1. hydroxylated (001) surface of anatase TiO₂ with 4.7 terminal OH groups per nm², N atom (in C8H25N4Ti; bonded to 2 C and Ti; accepting an H bond from O; one of 3 alike) of reacted Ti(NMe2)4 (turned into C8H25N4Ti (with H from the slab, on O)), adsorbed at an areal density of 0.78/nm²: r2SCAN ΔSCF on r2SCAN+rVV10 geometries (remark: its lab check passed, but had no case like this; the real surface's full reconstruction is left out; other products may be lower) core-level N 1s binding energy (from the vacuum level of the adsorbate-free surface, calibrated to one measured line) 403.49 eV